DFT results

nitrided SiO2 on Si(001), Si atom (bonded to 2 N at 1.73 to 1.75 Å and 2 Si at 2.34 to 2.36 Å; bonded to the added N; 1.2 Å into the Si from the interface) at a regular Si-Si bond with added NH (charge 0; 0.8 Å into the Si from the interface) in a stack | HSE06 ΔSCF (remark: atoms' shifts narrowly missed their lab check; one small model of the interface; the frozen core made Si's shifts 12% too large in test molecules) | core-level Si 2p binding-energy shift (relative to the mean line inside the Si without the defect) 1.09 eV